Task: estimate the rev-vdW-DF2 result for Ag in place of one Ti atom 4.7 Å below the Si-terminated C54-TiSi2(111) surface (axes a < b < c) (remark: this method missed its lab check on pure metals; the clean surface is partly reconstructed).
Answer: ΔE_sub (Ag from Ag(s), Ti to Ti(s)) 3.43 eV